Q: What does DFT (PBEsol) give for a (110) film of BaSrIn (thickness ≈ 14 Å)?
A: The D(E) averaged from about 0.2 eV below to about 0.2 eV above E_F is 1.410 states/eV per atom.

Task: estimate the DFT (PBEsol) result for ZrTiMnRu (F-43m, #216).
Answer: average volume per atom 15 Å³/atom

Q: What does DFT (r2SCAN) give for Sr3CaPt2Cu2Al8 (Cm, #8)?
A: The ΔH_f is -0.6 eV per atom.

Q: What does hybrid DFT (HSE06) give for a rhenium substitutional on silicon (ReSi) in Bi2Si3O9 (P63/m, #176) (substitution level 1/6) (remark: doubtful: two programs disagree under PBEsol)?
A: The largest local spin magnetic moment μ_spin is 0.487 μ_B.